{"compound": "cubic Hf6ScN8", "space_group": "Fm-3m, no. 225", "method": "r2SCAN", "volume per atom [Å3/atom]": 12.0}
{"compound": "tetragonal CrGeO4", "space_group": "I4_1md, no. 109", "system": "(100) facet", "method": "r2SCAN", "E_vac − EF [eV]": 6.22}